## V3PtB4 (space group Pmmm), +3% biaxial strain in the (001) plane
PET-OMAD-S (machine-learned potential) results
energy relative to the unstrained cell: 20.93 meV/atom
mean in-plane stress, positive in tension: 11.01 GPa

## rhombohedral HgCd3Se2Te2 (space group R3m, rhombohedral), -3% (10-10) biaxial strain
PBEsol results
energy relative to the unstrained cell: 11.43 meV/atom
mean in-plane stress, positive in tension: -1.922 GPa

## monoclinic platinum nickel germanide PtNiGe2 (space group Pm, monoclinic), -1.2% (100) biaxial strain
PET-OMat-S (machine-learned potential) results
energy relative to the unstrained cell: 2.678 meV/atom
mean in-plane stress, positive in tension: -2.343 GPa

## tetragonal TlAlPo2 (space group I4/mcm, tetragonal), +1.5% (001) biaxial strain
LDA results
energy relative to the unstrained cell: 2.346 meV/atom
mean in-plane stress, positive in tension: 0.803 GPa

## orthorhombic Cd4SeTeS2 (space group Amm2, orthorhombic), -1.6% (100) biaxial strain
Stillinger-Weber (force field) results
energy relative to the unstrained cell: 4.903 meV/atom
mean in-plane stress, positive in tension: -1.791 GPa

## Al2B3P4As (space group R3m), -2% biaxial strain in the (0001) plane
r²SCAN results
energy relative to the unstrained cell: 10.74 meV/atom
mean in-plane stress, positive in tension: -5.691 GPa

## triclinic calcium magnesium molybdenum nitride CaMgMo2N6 (space group P1, triclinic), +1% (010) biaxial strain
r²SCAN results
energy relative to the unstrained cell: 1.275 meV/atom
mean in-plane stress, positive in tension: 1.686 GPa

## Pt5Cu7 (space group Cm), +3% biaxial strain in the (001) plane, other dimensions held
MEAM (force field) results
energy relative to the unstrained cell: 25.34 meV/atom
mean in-plane stress, positive in tension: 9.375 GPa